orthorhombic Al$_6$Co$_6$Ti (Immm) by EAM (force field) -> compression modulus 79 GPa
orthorhombic Bi$_2$Ru (Pnnm) by DFT-r2SCAN -> average volume per atom 24.1 Å³/atom
rhombohedral ordered Ba$_3$Mo$_{0.5}$W$_{0.5}$O$_6$ (R$\bar{3}$) by DFT-PBEsol (remark: doubtful) -> effective mass of electrons 1.57 m₀
C6N4 (P21/c), at 4 GPa by rev-vdW-DF2 -> average volume per atom 12.4 Å³/atom